Calculated properties

| Crystal | Case | Functional | Remark | Smallest bonded O–Hf distance [Å] | Maximum O–Hf bond length [Å] | O–Si bond length to the adsorbate [Å] |
|---|---|---|---|---|---|---|
| hydroxylated monoclinic HfO2(-111) surface (2.3 terminal OH/nm², 2.3 bridging OH/nm²) | surface O atom (bonded to 3 Hf, and to Si of the adsorbate; 1.3 Å below the adsorbate-free surface's top heavy atom) beside the adsorbed product of the step O-H* + SiPh(OMe)3 → O-SiPh(OMe)2* + MeOH, at a coverage of 0.76/nm² | r2SCAN+rVV10 | the product may have lower forms | 2.22 | 2.30 | 1.80 |